Q: What does r2SCAN meta-GGA give for Ga$_{3}$Ru [P4$_{2}$/mnm]?
A: The number of electrons in occupied 4d states per Ru atom is 7.5, the occupied Ru 4d band center relative to the valence band maximum is -2.55 eV, the number of electrons in occupied 4s states per Ga atom is 1.1, the occupied Ga 4s band center relative to the valence band maximum is -6.04 eV, the number of electrons in occupied 4p states per Ga atom is 1.8 and the occupied Ga 4p band center relative to the valence band maximum is -3.44 eV.

Task: estimate the r2SCAN meta-GGA result for Al$_{7}$AuLa$_{2}$ [P4mm].
Answer: number of electrons in occupied 3p states per Al atom 2.2 and occupied Al 3p band center relative to the Fermi level -3.41 eV

Q: What does r2SCAN meta-GGA give for Ni$_{5}$Y$_{2}$B$_{4}$ [C2/m]?
A: The number of electrons in occupied 4d states per Y atom is 2.1, the occupied Y 4d band center relative to the Fermi level is -2.88 eV, the number of electrons in occupied 3d states per Ni atom is 8.8, the occupied Ni 3d band center relative to the Fermi level is -2.36 eV, the number of electrons in occupied 2p states per B atom is 2.8 and the occupied B 2p band center relative to the Fermi level is -4.50 eV.

Q: What does r2SCAN meta-GGA give for Zr2Ti5Co2Zn [P4/mbm]?
A: The number of electrons in occupied 3d states per Zn atom is 9.9 and the occupied Zn 3d band center relative to the Fermi level is -7.21 eV.

Task: estimate the r2SCAN+U result for UK$_{3}$Si$_{2}$O$_{8}$ [P-3m1].
Answer: number of electrons in occupied 3p states per Si atom 0.9, occupied Si 3p band center relative to the valence band maximum -3.88 eV, number of electrons in occupied 2p states per O atom 5.0 and occupied O 2p band center relative to the valence band maximum -2.54 eV

Q: What does r2SCAN meta-GGA give for Ta3VCr7Al [P3m1]?
A: The number of electrons in occupied 3p states per Al atom is 2.4 and the occupied Al 3p band center relative to the Fermi level is -3.09 eV.

Q: What does r2SCAN meta-GGA give for Mn$_{9}$Mo$_{2}$Sc [C2]?
A: The number of electrons in occupied 3d states per Sc atom is 1.9, the occupied Sc 3d band center relative to the Fermi level is -1.90 eV, the number of electrons in occupied 4d states per Mo atom is 5.5, the occupied Mo 4d band center relative to the Fermi level is -1.89 eV, the number of electrons in occupied 3d states per Mn atom is 5.7 and the occupied Mn 3d band center relative to the Fermi level is -3.06 eV.

Task: estimate the r2SCAN+rVV10 result for niobium oxytrichloride [P4$_{2}$/mnm].
Answer: number of electrons in occupied 4d states per Nb atom 2.8, occupied Nb 4d band center relative to the valence band maximum -2.96 eV, number of electrons in occupied 2p states per O atom 4.7, occupied O 2p band center relative to the valence band maximum -2.40 eV, number of electrons in occupied 3p states per Cl atom 5.3 and occupied Cl 3p band center relative to the valence band maximum -1.45 eV

Q: What does r2SCAN meta-GGA give for Mo$_{4}$Nb$_{5}$Ti$_{2}$ [C2/m]?
A: The number of electrons in occupied 3d states per Ti atom is 2.8, the occupied Ti 3d band center relative to the Fermi level is -1.35 eV, the number of electrons in occupied 4d states per Nb atom is 4.2, the occupied Nb 4d band center relative to the Fermi level is -1.92 eV, the number of electrons in occupied 4d states per Mo atom is 5.3 and the occupied Mo 4d band center relative to the Fermi level is -1.85 eV.

Q: What does r2SCAN+rVV10 give for UScBa$_{3}$S$_{6}$ [R-3c]?
A: The number of electrons in occupied 5p states per Ba atom is 6.0, the occupied Ba 5p band center relative to the valence band maximum is -13.85 eV, the number of electrons in occupied 3d states per Sc atom is 1.7, the number of electrons in occupied 6d states per U atom is 2.2, the number of electrons in occupied 5f states per U atom is 3.1 and the occupied U 5f band center relative to the valence band maximum is -0.51 eV.

Q: What does r2SCAN+rVV10 give for ReLa$_{7}$Cl$_{12}$ [R-3]?
A: The number of electrons in occupied 3p states per Cl atom is 5.4 and the occupied Cl 3p band center relative to the valence band maximum is -5.72 eV.

Task: estimate the r2SCAN+U result for NiGdKO$_{3}$ [Cmcm].
Answer: number of electrons in occupied 3p states per K atom 6.0, occupied K 3p band center relative to the valence band maximum -13.19 eV, number of electrons in occupied 5d states per Gd atom 1.3, occupied Gd 5d band center relative to the valence band maximum -2.79 eV, number of electrons in occupied 4f states per Gd atom 7.1 and occupied Gd 4f band center relative to the valence band maximum -2.40 eV

Task: estimate the r2SCAN meta-GGA result for Pt$_{5}$CaSi$_{2}$ [Immm].
Answer: number of electrons in occupied 5d states per Pt atom 9.0, occupied Pt 5d band center relative to the Fermi level -3.96 eV, number of electrons in occupied 3p states per Si atom 2.9 and occupied Si 3p band center relative to the Fermi level -5.11 eV

Q: What does r2SCAN+U give for HfMnMg$_{2}$O$_{6}$ [R3]?
A: The number of electrons in occupied 3d states per Mn atom is 4.8, the occupied Mn 3d band center relative to the valence band maximum is -3.58 eV, the number of electrons in occupied 5d states per Hf atom is 1.7, the occupied Hf 5d band center relative to the valence band maximum is -3.23 eV, the number of electrons in occupied 2p states per O atom is 5.1 and the occupied O 2p band center relative to the valence band maximum is -2.14 eV.

Task: estimate the r2SCAN meta-GGA result for CrFeRh2 [Pmmm].
Answer: number of electrons in occupied 3d states per Cr atom 4.9, occupied Cr 3d band center relative to the Fermi level -2.20 eV, number of electrons in occupied 3d states per Fe atom 6.4, occupied Fe 3d band center relative to the Fermi level -3.75 eV, number of electrons in occupied 4d states per Rh atom 8.3 and occupied Rh 4d band center relative to the Fermi level -2.98 eV

Task: estimate the r2SCAN+U result for PuNiPbO$_{6}$ [P-31c].
Answer: number of electrons in occupied 6s states per Pb atom 1.0, occupied Pb 6s band center relative to the valence band maximum -7.39 eV, number of electrons in occupied 6p states per Pb atom 0.8, occupied Pb 6p band center relative to the valence band maximum -4.16 eV, number of electrons in occupied 3d states per Ni atom 8.2 and occupied Ni 3d band center relative to the valence band maximum -2.83 eV

Q: What does r2SCAN meta-GGA give for ZnPtC$_{6}$N$_{6}$ [Fm-3m]?
A: The number of electrons in occupied 3d states per Zn atom is 10, the occupied Zn 3d band center relative to the valence band maximum is -2.80 eV, the number of electrons in occupied 5d states per Pt atom is 8.2, the occupied Pt 5d band center relative to the valence band maximum is -4.36 eV, the number of electrons in occupied 2p states per C atom is 2.5 and the occupied C 2p band center relative to the valence band maximum is -2.43 eV.

Q: What does r2SCAN meta-GGA give for Co4PdS8 [C2/m]?
A: The number of electrons in occupied 3d states per Co atom is 7.6, the occupied Co 3d band center relative to the Fermi level is -1.95 eV, the number of electrons in occupied 4d states per Pd atom is 8.7, the occupied Pd 4d band center relative to the Fermi level is -3.87 eV, the number of electrons in occupied 3p states per S atom is 4.4 and the occupied S 3p band center relative to the Fermi level is -3.85 eV.

Q: What does r2SCAN meta-GGA give for Cu$_{4}$Ce$_{3}$Ge$_{4}$ [Immm]?
A: The number of electrons in occupied 5d states per Ce atom is 2.4, the occupied Ce 5d band center relative to the Fermi level is -2.61 eV, the number of electrons in occupied 4f states per Ce atom is 1.1, the occupied Ce 4f band center relative to the Fermi level is -0.38 eV, the number of electrons in occupied 3d states per Cu atom is 9.7 and the occupied Cu 3d band center relative to the Fermi level is -3.13 eV.

Task: estimate the r2SCAN+rVV10 result for C2H8AgAsF6N2 [Pnma].
Answer: number of electrons in occupied 4p states per As atom 0.9, occupied As 4p band center relative to the valence band maximum -8.33 eV, number of electrons in occupied 2p states per N atom 4.0, occupied N 2p band center relative to the valence band maximum -5.75 eV, number of electrons in occupied 1s states per H atom 0.6 and occupied H 1s band center relative to the valence band maximum -6.15 eV

Q: What does r2SCAN meta-GGA give for PdRh$_{3}$Fe$_{2}$ [P4/mmm]?
A: The number of electrons in occupied 3d states per Fe atom is 6.4, the occupied Fe 3d band center relative to the Fermi level is -3.79 eV, the number of electrons in occupied 4d states per Rh atom is 8.3, the occupied Rh 4d band center relative to the Fermi level is -2.79 eV, the number of electrons in occupied 4d states per Pd atom is 9.3 and the occupied Pd 4d band center relative to the Fermi level is -2.58 eV.

Task: estimate the r2SCAN meta-GGA result for Pt$_{4}$Ni$_{4}$Mn [I4/mmm].
Answer: number of electrons in occupied 3d states per Mn atom 5.6, occupied Mn 3d band center relative to the Fermi level -2.64 eV, number of electrons in occupied 3d states per Ni atom 8.7, occupied Ni 3d band center relative to the Fermi level -2.02 eV, number of electrons in occupied 5d states per Pt atom 9.0 and occupied Pt 5d band center relative to the Fermi level -3.52 eV

Q: What does r2SCAN meta-GGA give for AlZn$_{2}$ [I4/mmm]?
A: The number of electrons in occupied 3d states per Zn atom is 10, the occupied Zn 3d band center relative to the Fermi level is -7.93 eV, the number of electrons in occupied 3p states per Al atom is 2.8 and the occupied Al 3p band center relative to the Fermi level is -4.54 eV.

Task: estimate the r2SCAN meta-GGA result for IrRuTi$_{2}$ [Fm-3m].
Answer: number of electrons in occupied 3d states per Ti atom 2.8, occupied Ti 3d band center relative to the Fermi level -3.36 eV, number of electrons in occupied 4d states per Ru atom 7.4, occupied Ru 4d band center relative to the Fermi level -3.49 eV, number of electrons in occupied 5d states per Ir atom 7.9 and occupied Ir 5d band center relative to the Fermi level -4.36 eV